Calculations on the recoil ejection of Si from the surface of amorphous SiO2 with 4.1 Si-CH3 per nm² (kick along the outward normal to the Si atom, which has 4 Si-O bonds to the surface and lies 5.60 Å below the highest atom, 1.45 nm² cell at 0 K, one trajectory after a recoil of 28.22 eV) with r²SCAN molecular dynamics (remark: a learned potential made the glass) yield a potential energy change at 3.97 fs of 3.98 eV, a potential energy change at 8.38 fs of 7.22 eV, a potential energy change at 12.32 fs of 8.87 eV, a potential energy change at 17.44 fs of 12.36 eV, a potential energy change at 23.29 fs of 15.45 eV and a potential energy change at 30.13 fs of 18.45 eV.

With r²SCAN molecular dynamics, we obtain for one impact of a neutral 50 eV Ar atom on initially bare TiN(100), after adding 8.4 Cl per nm² (normal incidence, aimed 0.1 Å from the highest atom (Cl), path passing 0.10 Å from Cl 2.2 Å above the top and 0.10 Å from Ti at the top, slab at 0 K, depth below the host's highest atom (negative above)) (remark: one trajectory, not a mean) a potential energy change at 0.8 fs of -0.02 eV, a potential energy change at 5 fs of 0.07 eV, a potential energy change at 9.2 fs of 1.16 eV, a potential energy change at 13.5 fs of 7.86 eV, a potential energy change at 18.7 fs of 25.35 eV and a potential energy change at 20 fs of 25.01 eV.